Relaxed structures from a DFT study of the reaction Si-H* + Y(MeCp)3 → Si-Y(MeCp)2* + MeCpH (ligand exchange on a hydrogen-ended surface) on Si(100)-(2×1), with one H on each dimer atom

They can include metastable forms, forms that only their symmetry keeps from distorting, and reference structures, such as a clean host or a free molecule. Many lattices were held, and may come from another functional. Learned potentials proposed many of the starting structures, and made any amorphous part.

A slab (18 C, 45 H, 56 Si and 1 Y atoms), relaxed in r2SCAN+rVV10 with the first 32 atoms held:
120
Lattice="10.8715 0 0 0 10.8715 0 0 0 30" pbc="T T F"
H 0.806 0.806 6.005
H 6.239 0.804 6
H 1.912 1.912 6.005
H 7.35 1.914 6
H 3.524 3.524 6.005
H 8.957 3.522 6
H 4.63 4.63 6.005
H 10.068 4.632 6
H 0.804 6.239 6
H 6.242 6.242 6.005
H 7.348 7.348 6.005
H 1.914 7.35 6
H 3.522 8.957 6
H 8.959 8.959 6.005
H 4.632 10.068 6
H 10.066 10.066 6.005
Si 0 0 6.928
Si 5.436 0 6.928
Si 2.718 2.718 6.928
Si 8.154 2.718 6.928
Si 0 5.436 6.928
Si 5.436 5.436 6.928
Si 2.718 8.154 6.928
Si 8.154 8.154 6.928
Si 4.077 1.359 8.287
Si 9.513 1.359 8.287
Si 1.359 4.077 8.287
Si 6.795 4.077 8.287
Si 4.077 6.795 8.287
Si 9.513 6.795 8.287
Si 1.359 9.513 8.287
Si 6.795 9.513 8.287
Si 8.129 0.022 9.643
Si 5.461 2.69 9.64
Si 10.848 2.741 9.641
Si 8.176 5.414 9.643
Si 2.694 5.459 9.641
Si 0.02 8.131 9.642
Si 5.414 8.178 9.643
Si 2.744 10.849 9.642
Si 1.361 1.36 10.913
Si 4.078 4.073 10.907
Si 6.798 6.8 10.918
Si 9.507 9.51 10.918
Si 6.794 1.355 11.086
Si 9.51 4.074 11.081
Si 1.357 6.796 11.078
Si 4.084 9.518 11.084
Si -0.001 0 12.221
Si 2.722 2.718 12.226
Si 5.437 5.43 12.217
Si 8.151 8.157 12.247
Si 5.441 0 12.5
Si 8.15 2.715 12.483
Si 10.867 5.436 12.476
Si 2.72 8.158 12.471
Si 9.592 1.281 13.717
Si 4.003 1.445 13.728
Si 1.433 4.004 13.708
Si 6.714 4.154 13.717
Si 4.15 6.714 13.696
Si 9.435 6.863 13.728
Si 1.288 9.593 13.707
Si 6.871 9.434 13.759
Si 2.207 0.511 14.93
Si 0.508 2.216 14.925
Si 4.916 3.25 14.94
Si 3.214 4.942 14.924
Si 7.645 5.93 14.947
Si 5.929 7.619 14.937
Si 10.388 8.649 14.931
Si 8.696 10.355 14.947
H 2.568 0.128 16.323
H 0.129 2.606 16.312
H 5.285 2.92 16.345
H 2.84 5.328 16.317
H 8.012 5.547 16.342
H 5.509 7.948 16.328
H 10.78 8.283 16.323
H 8.386 10.739 16.364
H 5.011 0.685 16.594
H 6.126 10.205 16.743
H 7.569 2.133 17.135
C 5.49 0.016 17.317
H 7.731 8.283 17.259
H 0.449 0.078 17.532
H 4.7 10.289 17.776
C 7.218 1.808 18.108
C 6.244 0.792 18.346
C 7.889 8.343 18.329
H 10.35 2.423 18.428
H 10.063 7.904 18.528
C 0.204 0.318 18.559
C 10.577 1.556 19.032
C 9.118 8.135 18.998
H 5.848 8.764 19.111
C 7.584 2.375 19.346
C 6.896 8.583 19.304
Y 8.572 10.727 19.366
H 8.288 3.181 19.49
C 6.054 0.725 19.74
H 0.762 9.328 19.653
C 0.387 10.343 19.676
H 5.356 0.068 20.242
C 10.415 1.45 20.429
C 6.896 1.682 20.363
C 8.882 8.278 20.381
C 7.504 8.561 20.579
C 10.837 0.155 20.836
H 10.058 2.229 21.091
H 9.617 8.169 21.169
H 6.948 1.89 21.425
H 5.909 9.29 21.833
C 6.813 8.681 21.901
C 0.049 10.528 22.245
H 6.511 7.697 22.275
H 0.367 9.484 22.275
H 7.463 9.126 22.662
H 0.776 0.237 22.822
H 9.965 10.601 22.777

A slab (18 C, 45 H, 56 Si and 1 Y atoms), relaxed in r2SCAN+rVV10 with the first 32 atoms held:
120
Lattice="10.8715 0 0 0 10.8715 0 0 0 30" pbc="T T F"
H 0.806 0.806 6.005
H 6.239 0.804 6
H 1.912 1.912 6.005
H 7.35 1.914 6
H 3.524 3.524 6.005
H 8.957 3.522 6
H 4.63 4.63 6.005
H 10.068 4.632 6
H 0.804 6.239 6
H 6.242 6.242 6.005
H 7.348 7.348 6.005
H 1.914 7.35 6
H 3.522 8.957 6
H 8.959 8.959 6.005
H 4.632 10.068 6
H 10.066 10.066 6.005
Si 0 0 6.928
Si 5.436 0 6.928
Si 2.718 2.718 6.928
Si 8.154 2.718 6.928
Si 0 5.436 6.928
Si 5.436 5.436 6.928
Si 2.718 8.154 6.928
Si 8.154 8.154 6.928
Si 4.077 1.359 8.287
Si 9.513 1.359 8.287
Si 1.359 4.077 8.287
Si 6.795 4.077 8.287
Si 4.077 6.795 8.287
Si 9.513 6.795 8.287
Si 1.359 9.513 8.287
Si 6.795 9.513 8.287
Si 8.13 0.021 9.644
Si 5.467 2.684 9.639
Si 10.849 2.737 9.64
Si 8.175 5.413 9.649
Si 2.691 5.462 9.634
Si 0.015 8.138 9.639
Si 5.415 8.18 9.642
Si 2.748 10.848 9.649
Si 1.349 1.349 10.917
Si 4.078 4.073 10.887
Si 6.803 6.814 10.923
Si 9.505 9.512 10.924
Si 6.796 1.348 11.093
Si 9.502 4.055 11.082
Si 1.355 6.805 11.065
Si 4.105 9.526 11.095
Si 10.851 0.002 12.244
Si 2.725 2.716 12.2
Si 5.431 5.435 12.194
Si 8.143 8.181 12.266
Si 10.856 5.442 12.444
Si 8.161 2.678 12.504
Si 2.718 8.172 12.455
Si 5.479 10.858 12.538
Si 3.998 1.441 13.712
Si 1.428 4.017 13.655
Si 6.705 4.144 13.682
Si 4.151 6.732 13.668
Si 9.432 6.859 13.704
Si 1.281 9.587 13.706
Si 9.553 1.207 13.788
Si 6.959 9.473 13.848
Si 2.189 0.53 14.907
Si 0.489 2.248 14.87
Si 4.876 3.283 14.887
Si 3.185 4.972 14.882
Si 7.633 5.915 14.905
Si 5.928 7.631 14.91
Si 10.386 8.627 14.924
Si 8.728 10.355 15.25
H 0.131 2.722 16.243
H 10.856 8.116 16.248
H 2.568 0.161 16.3
H 5.208 3.006 16.314
H 2.811 5.338 16.282
H 8.001 5.495 16.292
H 5.481 7.926 16.305
H 7.101 2.406 16.747
H 7.912 0.906 16.864
H 7.904 7.891 16.855
H 5.376 10.681 16.879
H 4.455 1.235 17.313
C 7.406 1.72 17.545
H 0.707 1.339 17.573
H 1.13 9.552 17.578
C 5.115 0.463 17.721
C 7.958 8.085 17.915
C 6.319 1.08 18.327
H 9.223 2.842 18.302
C 0.54 0.671 18.404
H 9.983 7.331 18.439
H 5.964 8.964 18.367
C 0.768 10.142 18.409
H 4.54 10.759 18.449
C 8.343 2.263 18.545
Y 9.007 10.393 18.617
C 6.941 8.66 18.711
C 9.051 7.781 18.753
C 6.661 1.161 19.65
C 0.107 1.04 19.69
C 0.477 9.665 19.701
C 7.9 1.896 19.787
H 10.745 2.043 20.02
H 0.568 8.64 20.033
C 7.397 8.716 20.048
C 8.708 8.18 20.065
H 6.082 0.767 20.474
C 0.036 10.751 20.501
H 8.378 2.133 20.73
H 9.315 8.051 20.951
H 5.629 9.517 20.969
C 6.589 9.083 21.253
H 6.375 8.19 21.85
H 7.104 9.792 21.91
C 10.585 10.715 21.962
H 9.897 0.647 22.243
H 10.131 9.767 22.259
H 0.618 10.843 22.567

A slab (18 C, 45 H, 56 Si and 1 Y atoms), relaxed in r2SCAN+rVV10 with the first 32 atoms held:
120
Lattice="10.8715 0 0 0 10.8715 0 0 0 30" pbc="T T F"
H 0.806 0.806 6.005
H 6.239 0.804 6
H 1.912 1.912 6.005
H 7.35 1.914 6
H 3.524 3.524 6.005
H 8.957 3.522 6
H 4.63 4.63 6.005
H 10.068 4.632 6
H 0.804 6.239 6
H 6.242 6.242 6.005
H 7.348 7.348 6.005
H 1.914 7.35 6
H 3.522 8.957 6
H 8.959 8.959 6.005
H 4.632 10.068 6
H 10.066 10.066 6.005
Si 0 0 6.928
Si 5.436 0 6.928
Si 2.718 2.718 6.928
Si 8.154 2.718 6.928
Si 0 5.436 6.928
Si 5.436 5.436 6.928
Si 2.718 8.154 6.928
Si 8.154 8.154 6.928
Si 4.077 1.359 8.287
Si 9.513 1.359 8.287
Si 1.359 4.077 8.287
Si 6.795 4.077 8.287
Si 4.077 6.795 8.287
Si 9.513 6.795 8.287
Si 1.359 9.513 8.287
Si 6.795 9.513 8.287
Si 8.131 0.023 9.644
Si 5.461 2.692 9.641
Si 10.847 2.741 9.642
Si 8.176 5.414 9.643
Si 2.694 5.459 9.641
Si 0.02 8.131 9.641
Si 5.415 8.177 9.642
Si 2.744 10.848 9.641
Si 1.36 1.359 10.912
Si 4.078 4.075 10.909
Si 6.797 6.798 10.919
Si 9.51 9.51 10.919
Si 6.797 1.359 11.085
Si 9.507 4.073 11.082
Si 1.355 6.796 11.079
Si 4.084 9.517 11.082
Si 2.718 2.718 12.223
Si 5.438 5.43 12.222
Si 8.152 8.157 12.244
Si 0.004 10.869 12.227
Si 5.441 0.004 12.492
Si 8.149 2.718 12.491
Si 10.864 5.434 12.477
Si 2.72 8.157 12.47
Si 9.596 1.281 13.721
Si 4.002 1.446 13.72
Si 1.432 4.002 13.708
Si 6.707 4.154 13.731
Si 4.148 6.716 13.698
Si 9.43 6.861 13.728
Si 6.871 9.438 13.747
Si 1.293 9.591 13.716
Si 2.221 0.508 14.937
Si 0.515 2.212 14.931
Si 4.905 3.242 14.947
Si 3.21 4.943 14.925
Si 5.92 7.639 14.936
Si 10.389 8.642 14.932
Si 8.7 10.347 14.938
Si 7.635 5.941 14.952
H 2.611 0.13 16.327
H 0.128 2.607 16.315
H 5.247 2.885 16.35
H 2.828 5.329 16.315
H 8.007 5.566 16.348
H 5.494 8.009 16.316
H 10.765 8.279 16.331
H 8.382 10.713 16.357
H 7.773 2.215 16.788
H 7.761 8.264 17.135
H 5.958 0.262 17.245
H 0.563 10.847 17.644
C 7.347 1.947 17.75
C 6.382 0.928 17.987
C 7.791 8.402 18.207
H 9.063 4.037 18.256
H 10.521 2.384 18.419
C 0.225 0.242 18.639
H 9.893 7.862 18.698
H 5.698 8.984 18.702
C 10.621 1.511 19.046
C 7.604 2.622 18.959
C 8.917 8.184 19.033
C 6.703 8.759 19.034
C 8.394 3.881 19.107
H 7.725 4.748 19.148
Y 8.503 10.818 19.179
C 6.068 0.955 19.359
H 0.568 9.242 19.802
C 0.249 10.275 19.777
H 5.36 0.313 19.866
C 6.85 1.97 19.967
H 8.997 3.902 20.019
C 10.311 1.433 20.421
C 8.527 8.44 20.364
C 7.152 8.8 20.372
C 10.625 0.126 20.881
H 9.945 2.24 21.042
H 6.813 2.264 21.01
H 9.152 8.346 21.243
H 5.264 9.02 21.369
C 6.33 9.099 21.59
H 6.501 10.106 21.99
C 10.541 10.524 22.299
H 6.558 8.395 22.395
H 10.869 9.486 22.387
H 9.526 10.586 22.707
H 0.309 0.257 22.95

A slab (18 C, 45 H, 56 Si and 1 Y atoms), relaxed in r2SCAN+rVV10 with the first 32 atoms held:
120
Lattice="10.8715 0 0 0 10.8715 0 0 0 30" pbc="T T F"
H 0.806 0.806 6.005
H 6.239 0.804 6
H 1.912 1.912 6.005
H 7.35 1.914 6
H 3.524 3.524 6.005
H 8.957 3.522 6
H 4.63 4.63 6.005
H 10.068 4.632 6
H 0.804 6.239 6
H 6.242 6.242 6.005
H 7.348 7.348 6.005
H 1.914 7.35 6
H 3.522 8.957 6
H 8.959 8.959 6.005
H 4.632 10.068 6
H 10.066 10.066 6.005
Si 0 0 6.928
Si 5.436 0 6.928
Si 2.718 2.718 6.928
Si 8.154 2.718 6.928
Si 0 5.436 6.928
Si 5.436 5.436 6.928
Si 2.718 8.154 6.928
Si 8.154 8.154 6.928
Si 4.077 1.359 8.287
Si 9.513 1.359 8.287
Si 1.359 4.077 8.287
Si 6.795 4.077 8.287
Si 4.077 6.795 8.287
Si 9.513 6.795 8.287
Si 1.359 9.513 8.287
Si 6.795 9.513 8.287
Si 8.131 0.021 9.643
Si 5.462 2.691 9.64
Si 10.849 2.741 9.642
Si 8.177 5.411 9.641
Si 2.694 5.459 9.641
Si 0.022 8.133 9.643
Si 5.412 8.18 9.641
Si 2.738 10.85 9.644
Si 1.355 1.359 10.92
Si 4.077 4.072 10.907
Si 6.797 6.799 10.909
Si 9.513 9.514 10.92
Si 6.796 1.354 11.084
Si 9.512 4.073 11.082
Si 1.36 6.798 11.08
Si 4.077 9.516 11.083
Si 10.865 0.004 12.242
Si 2.726 2.713 12.226
Si 5.433 5.438 12.211
Si 8.157 8.149 12.232
Si 5.435 0 12.491
Si 8.155 2.71 12.483
Si 0.002 5.435 12.474
Si 2.717 8.16 12.482
Si 9.587 1.286 13.749
Si 3.999 1.436 13.734
Si 1.44 4.001 13.703
Si 6.713 4.153 13.695
Si 4.153 6.717 13.708
Si 9.441 6.863 13.722
Si 6.869 9.426 13.726
Si 1.285 9.598 13.726
Si 0.517 2.23 14.942
Si 4.925 3.247 14.924
Si 3.218 4.937 14.926
Si 7.652 5.918 14.927
Si 5.951 7.62 14.927
Si 10.378 8.65 14.94
Si 8.662 10.341 14.945
Si 2.208 0.513 14.959
H 0.161 2.654 16.324
H 5.314 2.917 16.32
H 2.843 5.314 16.32
H 8.015 5.519 16.319
H 5.579 7.971 16.326
H 10.765 8.27 16.329
H 2.579 0.133 16.353
H 8.257 10.69 16.35
H 5.665 0.529 16.612
H 8.295 7.829 17.291
H 8.639 2.373 17.369
H 10.59 0.505 17.541
C 5.567 0.423 17.687
H 4.999 9.154 17.918
C 9.005 1.908 18.276
C 8.327 8.065 18.348
C 10.03 0.929 18.365
H 5.982 2.478 18.436
C 5.212 10.11 18.373
C 5.718 1.451 18.644
H 10.429 8.747 18.646
H 6.274 7.534 19.04
C 9.455 8.532 19.063
Y 7.76 10.576 19.074
C 7.269 7.891 19.271
C 8.578 2.199 19.588
C 10.227 0.633 19.727
C 5.179 10.404 19.751
C 5.493 0.907 19.93
H 7.829 2.927 19.864
H 0.071 10.799 20.124
C 9.074 8.684 20.413
C 9.311 1.391 20.494
C 7.717 8.284 20.549
H 4.92 9.716 20.546
C 5.442 1.649 21.228
H 9.712 9.009 21.225
H 6.166 2.467 21.268
H 4.451 2.089 21.386
H 5.914 7.906 21.654
C 6.956 8.182 21.833
C 9.172 1.371 21.987
H 5.637 0.987 22.077
H 8.361 0.718 22.335
H 8.958 2.37 22.377
H 6.959 9.118 22.404
H 10.091 1.015 22.459
H 7.391 7.415 22.483

A slab (18 C, 45 H, 56 Si and 1 Y atoms), relaxed in r2SCAN+rVV10 with the first 32 atoms held:
120
Lattice="10.8715 0 0 0 10.8715 0 0 0 30" pbc="T T F"
H 0.806 0.806 6.006
H 6.239 0.804 6
H 1.912 1.912 6.006
H 7.35 1.914 6
H 3.524 3.524 6.006
H 8.957 3.522 6
H 4.63 4.63 6.006
H 10.068 4.632 6
H 0.804 6.239 6
H 6.242 6.242 6.006
H 7.348 7.348 6.006
H 1.914 7.35 6
H 3.522 8.957 6
H 8.959 8.959 6.006
H 4.632 10.068 6
H 10.066 10.066 6.006
Si 0 0 6.928
Si 5.436 0 6.928
Si 2.718 2.718 6.928
Si 8.154 2.718 6.928
Si 0 5.436 6.928
Si 5.436 5.436 6.928
Si 2.718 8.154 6.928
Si 8.154 8.154 6.928
Si 4.077 1.359 8.287
Si 9.513 1.359 8.287
Si 1.359 4.077 8.287
Si 6.795 4.077 8.287
Si 4.077 6.795 8.287
Si 9.513 6.795 8.287
Si 1.359 9.513 8.287
Si 6.795 9.513 8.287
Si 8.132 0.02 9.644
Si 5.463 2.691 9.641
Si 10.85 2.74 9.643
Si 8.178 5.411 9.642
Si 2.694 5.458 9.641
Si 0.023 8.132 9.644
Si 5.413 8.181 9.642
Si 2.739 10.85 9.645
Si 1.356 1.358 10.922
Si 4.077 4.071 10.908
Si 6.798 6.799 10.911
Si 9.513 9.513 10.922
Si 6.797 1.353 11.085
Si 9.512 4.072 11.083
Si 1.36 6.797 11.081
Si 4.078 9.516 11.084
Si 10.866 0.003 12.244
Si 2.725 2.713 12.229
Si 5.433 5.438 12.211
Si 8.157 8.149 12.236
Si 5.436 0 12.493
Si 8.155 2.709 12.485
Si 0.001 5.434 12.476
Si 2.718 8.16 12.481
Si 4.002 1.437 13.738
Si 1.438 3.999 13.707
Si 6.712 4.153 13.695
Si 4.153 6.717 13.706
Si 9.441 6.862 13.725
Si 6.87 9.426 13.732
Si 1.288 9.597 13.728
Si 9.589 1.285 13.751
Si 0.518 2.225 14.948
Si 4.924 3.251 14.926
Si 3.217 4.94 14.926
Si 7.651 5.916 14.929
Si 5.949 7.618 14.93
Si 10.381 8.648 14.943
Si 2.212 0.511 14.961
Si 8.667 10.34 14.95
H 0.161 2.641 16.333
H 5.31 2.93 16.325
H 2.844 5.32 16.321
H 8.012 5.513 16.319
H 5.573 7.967 16.328
H 10.771 8.269 16.331
H 2.584 0.129 16.355
H 8.271 10.693 16.358
H 5.742 0.601 16.601
H 8.26 7.843 17.229
H 8.739 2.341 17.449
H 10.632 0.413 17.595
C 5.622 0.49 17.673
H 4.977 9.241 17.868
C 8.274 8.045 18.293
C 5.215 10.183 18.339
C 10.088 0.844 18.427
C 9.095 1.856 18.351
H 6.096 2.523 18.452
C 5.793 1.502 18.644
H 10.386 8.655 18.659
H 6.19 7.554 18.921
C 9.397 8.457 19.047
Y 7.768 10.552 19.077
C 7.189 7.876 19.185
C 8.669 2.134 19.665
C 5.172 10.461 19.72
C 10.266 0.513 19.783
C 5.528 0.951 19.919
H 7.938 2.877 19.953
H 0.081 10.644 20.169
C 8.988 8.583 20.391
C 7.617 8.219 20.484
H 4.876 9.774 20.503
C 9.371 1.287 20.56
C 5.475 1.682 21.223
H 6.132 2.555 21.231
H 9.617 8.863 21.227
H 4.459 2.041 21.424
H 5.773 7.896 21.54
C 6.827 8.094 21.749
H 5.757 1.038 22.062
C 9.284 1.309 22.054
H 8.297 1.63 22.398
H 7.2 7.265 22.36
H 6.881 8.996 22.37
H 9.49 0.325 22.486
H 10.015 2.006 22.48

A slab (12 C, 37 H, 56 Si and 1 Y atoms), relaxed in r2SCAN+rVV10 with the first 32 atoms held:
106
Lattice="10.8715 0 0 0 10.8715 0 0 0 30" pbc="T T F"
H 0.806 0.806 6.005
H 6.239 0.804 6
H 1.912 1.912 6.005
H 7.35 1.914 6
H 3.524 3.524 6.005
H 8.957 3.522 6
H 4.63 4.63 6.005
H 10.068 4.632 6
H 0.804 6.239 6
H 6.242 6.242 6.005
H 7.348 7.348 6.005
H 1.914 7.35 6
H 3.522 8.957 6
H 8.959 8.959 6.005
H 4.632 10.068 6
H 10.066 10.066 6.005
Si 0 0 6.928
Si 5.436 0 6.928
Si 2.718 2.718 6.928
Si 8.154 2.718 6.928
Si 0 5.436 6.928
Si 5.436 5.436 6.928
Si 2.718 8.154 6.928
Si 8.154 8.154 6.928
Si 4.077 1.359 8.287
Si 9.513 1.359 8.287
Si 1.359 4.077 8.287
Si 6.795 4.077 8.287
Si 4.077 6.795 8.287
Si 9.513 6.795 8.287
Si 1.359 9.513 8.287
Si 6.795 9.513 8.287
Si 8.127 0.02 9.642
Si 5.46 2.692 9.647
Si 10.848 2.742 9.637
Si 8.177 5.406 9.645
Si 2.692 5.461 9.635
Si 0.02 8.136 9.643
Si 5.418 8.18 9.64
Si 2.743 10.851 9.648
Si 1.349 1.362 10.914
Si 4.069 4.08 10.909
Si 6.801 6.801 10.911
Si 9.505 9.513 10.921
Si 6.789 1.345 11.089
Si 9.505 4.056 11.084
Si 1.367 6.802 11.073
Si 4.102 9.527 11.086
Si 10.842 0.023 12.23
Si 2.713 2.72 12.223
Si 5.427 5.45 12.212
Si 8.159 8.145 12.245
Si 0 5.432 12.449
Si 8.154 2.677 12.495
Si 2.731 8.181 12.461
Si 5.457 10.863 12.531
Si 3.989 1.453 13.735
Si 1.415 4.007 13.693
Si 6.7 4.137 13.673
Si 4.147 6.741 13.716
Si 9.474 6.863 13.707
Si 1.286 9.613 13.67
Si 9.542 1.219 13.786
Si 6.971 9.466 13.779
Si 2.164 0.538 14.915
Si 0.468 2.234 14.918
Si 4.887 3.291 14.915
Si 3.183 4.966 14.909
Si 7.687 5.879 14.881
Si 6.017 7.602 14.886
Si 10.4 8.674 14.892
Si 8.689 10.356 15.192
H 5.582 0.692 15.913
H 0.086 8.229 16.204
H 2.467 0.175 16.326
H 0.138 2.619 16.324
H 5.239 3.01 16.332
H 2.807 5.34 16.306
H 8.001 5.435 16.27
H 5.712 7.891 16.362
H 7.699 2.191 16.773
C 5.59 0.384 16.949
H 4.034 9.658 17.004
H 9.405 6.935 17.199
C 4.78 10.247 17.52
Y 7.206 9.331 17.554
C 7.405 2.047 17.815
C 6.431 0.92 17.958
C 8.973 7.458 18.039
H 6.965 2.987 18.168
H 10.359 9.177 18.32
H 8.316 1.875 18.396
H 7.205 6.195 18.557
C 9.482 8.63 18.639
C 7.814 7.069 18.758
C 5.126 10.132 18.883
C 6.141 0.215 19.152
H 4.675 9.46 19.6
C 8.636 8.962 19.725
C 7.609 7.988 19.816
H 6.604 0.397 20.114
H 8.771 9.795 20.404
H 5.69 7.358 20.569
C 6.596 7.867 20.908
H 6.309 8.844 21.307
H 7.004 7.284 21.741

A slab (12 C, 37 H, 56 Si and 1 Y atoms), relaxed in r2SCAN+rVV10 with the first 32 atoms held:
106
Lattice="10.8715 0 0 0 10.8715 0 0 0 30" pbc="T T F"
H 0.806 0.806 6.005
H 6.239 0.804 6
H 1.912 1.912 6.005
H 7.35 1.914 6
H 3.524 3.524 6.005
H 8.957 3.522 6
H 4.63 4.63 6.005
H 10.068 4.632 6
H 0.804 6.239 6
H 6.242 6.242 6.005
H 7.348 7.348 6.005
H 1.914 7.35 6
H 3.522 8.957 6
H 8.959 8.959 6.005
H 4.632 10.068 6
H 10.066 10.066 6.005
Si 0 0 6.928
Si 5.436 0 6.928
Si 2.718 2.718 6.928
Si 8.154 2.718 6.928
Si 0 5.436 6.928
Si 5.436 5.436 6.928
Si 2.718 8.154 6.928
Si 8.154 8.154 6.928
Si 4.077 1.359 8.287
Si 9.513 1.359 8.287
Si 1.359 4.077 8.287
Si 6.795 4.077 8.287
Si 4.077 6.795 8.287
Si 9.513 6.795 8.287
Si 1.359 9.513 8.287
Si 6.795 9.513 8.287
Si 8.134 0.026 9.641
Si 5.461 2.693 9.647
Si 10.846 2.736 9.639
Si 8.175 5.41 9.649
Si 2.692 5.462 9.634
Si 0.018 8.134 9.644
Si 5.411 8.178 9.636
Si 2.747 10.847 9.646
Si 1.35 1.352 10.913
Si 4.071 4.084 10.905
Si 6.793 6.807 10.912
Si 9.512 9.52 10.921
Si 6.808 1.361 11.089
Si 9.504 4.053 11.086
Si 1.357 6.79 11.074
Si 4.096 9.516 11.086
Si 2.7 2.728 12.209
Si 5.432 5.442 12.216
Si 8.13 8.186 12.231
Si 0.005 10.867 12.249
Si 8.166 2.694 12.523
Si 10.852 5.427 12.461
Si 2.722 8.153 12.461
Si 5.476 10.864 12.494
Si 4.014 1.45 13.662
Si 1.418 4.01 13.721
Si 6.705 4.163 13.717
Si 4.152 6.731 13.7
Si 9.417 6.871 13.664
Si 1.286 9.556 13.715
Si 9.555 1.186 13.784
Si 6.934 9.48 13.792
Si 2.271 0.477 14.882
Si 0.541 2.149 14.891
Si 4.884 3.247 14.905
Si 3.206 4.954 14.917
Si 7.631 5.977 14.906
Si 5.931 7.673 14.922
Si 10.342 8.629 14.898
Si 8.661 10.343 15.205
H 7.825 3.054 15.956
H 10.779 8.065 16.209
H 2.737 0.158 16.261
H 5.184 2.879 16.314
H 2.837 5.32 16.317
H 8.018 5.642 16.306
H 5.543 8 16.328
H 0.222 2.474 16.359
C 7.93 2.814 17.005
H 1.174 9.657 17.102
H 6.464 1.162 17.293
Y 9.66 0.984 17.57
C 7.213 1.822 17.707
H 9.487 4.261 17.688
C 8.819 3.439 17.914
C 0.698 10.099 17.965
H 1.952 1.027 18.367
H 9.901 8.681 18.38
C 1.113 0.399 18.638
C 10.441 9.582 18.644
C 7.671 1.826 19.046
C 8.653 2.843 19.186
C 0.24 0.6 19.733
H 7.297 1.201 19.846
C 10.158 10.421 19.75
H 10.26 3.728 20.321
H 8.248 9.682 20.436
H 0.31 1.397 20.46
C 9.252 3.329 20.467
C 9.157 10.147 20.828
H 8.642 4.137 20.885
H 9.302 2.54 21.22
H 8.872 0.187 21.357
H 9.578 9.46 21.569

A slab (12 C, 37 H, 56 Si and 1 Y atoms), relaxed in r2SCAN+rVV10 with the first 32 atoms held:
106
Lattice="10.8715 0 0 0 10.8715 0 0 0 30" pbc="T T F"
H 0.806 0.806 6.005
H 6.239 0.804 6
H 1.912 1.912 6.005
H 7.35 1.914 6
H 3.524 3.524 6.005
H 8.957 3.522 6
H 4.63 4.63 6.005
H 10.068 4.632 6
H 0.804 6.239 6
H 6.242 6.242 6.005
H 7.348 7.348 6.005
H 1.914 7.35 6
H 3.522 8.957 6
H 8.959 8.959 6.005
H 4.632 10.068 6
H 10.066 10.066 6.005
Si 0 0 6.928
Si 5.436 0 6.928
Si 2.718 2.718 6.928
Si 8.154 2.718 6.928
Si 0 5.436 6.928
Si 5.436 5.436 6.928
Si 2.718 8.154 6.928
Si 8.154 8.154 6.928
Si 4.077 1.359 8.287
Si 9.513 1.359 8.287
Si 1.359 4.077 8.287
Si 6.795 4.077 8.287
Si 4.077 6.795 8.287
Si 9.513 6.795 8.287
Si 1.359 9.513 8.287
Si 6.795 9.513 8.287
Si 8.128 0.019 9.641
Si 5.461 2.692 9.647
Si 10.848 2.743 9.635
Si 8.178 5.406 9.646
Si 2.691 5.461 9.634
Si 0.02 8.135 9.644
Si 5.418 8.18 9.639
Si 2.744 10.85 9.649
Si 1.347 1.361 10.912
Si 4.068 4.081 10.906
Si 6.801 6.803 10.912
Si 9.504 9.512 10.922
Si 6.794 1.347 11.089
Si 9.509 4.057 11.085
Si 1.365 6.798 11.074
Si 4.102 9.522 11.085
Si 10.841 0.023 12.229
Si 2.71 2.722 12.218
Si 5.426 5.452 12.209
Si 8.158 8.146 12.249
Si 8.161 2.678 12.495
Si 0.002 5.43 12.459
Si 2.729 8.173 12.46
Si 5.46 10.861 12.523
Si 3.99 1.449 13.717
Si 1.421 4.001 13.703
Si 6.702 4.138 13.663
Si 4.145 6.736 13.718
Si 9.47 6.864 13.714
Si 1.284 9.607 13.664
Si 9.548 1.219 13.79
Si 6.969 9.471 13.783
Si 2.18 0.52 14.908
Si 0.482 2.219 14.925
Si 4.903 3.272 14.905
Si 3.199 4.952 14.915
Si 7.675 5.881 14.882
Si 6.005 7.613 14.89
Si 10.399 8.679 14.894
Si 8.689 10.363 15.2
H 5.12 0.343 15.942
H 0.091 8.239 16.205
H 2.518 0.13 16.307
H 0.151 2.602 16.332
H 5.268 2.976 16.316
H 2.833 5.321 16.316
H 7.989 5.417 16.263
H 5.677 7.929 16.358
C 5.371 0.245 16.989
H 9.359 6.963 17.101
H 7.023 1.723 17.242
Y 7.181 9.367 17.559
C 6.379 0.967 17.673
H 3.942 9.561 17.701
C 4.757 10.242 17.912
C 8.927 7.45 17.963
H 10.327 9.144 18.321
H 7.153 6.175 18.421
C 9.446 8.59 18.615
C 7.765 7.038 18.661
C 6.394 0.545 19.024
C 5.392 10.421 19.163
C 8.603 8.877 19.716
H 8.239 1.337 19.825
C 7.568 7.908 19.76
C 7.205 1.148 20.127
H 5.129 9.921 20.085
H 6.779 2.11 20.432
H 8.744 9.675 20.434
H 5.578 7.456 20.478
C 6.566 7.732 20.857
H 7.219 0.504 21.01
H 6.886 6.933 21.535
H 6.462 8.641 21.452
